{"formula": "SrPtF", "sg": "R-3m", "case": "lattice fixed to that of BaPtF", "xc": "OFR2", "density of states within about 0.2 eV of the Fermi level [states/eV per atom]": 0.436}
{"formula": "SnPbSi", "sg": "P-3m1", "xc": "HSE", "density of states within about 0.2 eV of the Fermi level [states/eV per atom]": 0.119, "shear modulus (Hill average) [GPa]": 22.57, "Young's modulus (Hill average) [GPa]": 57.91, "elastic constant C11 [GPa]": 70.86, "elastic constant C12 [GPa]": 30.19, "elastic constant C13 [GPa]": 26.34}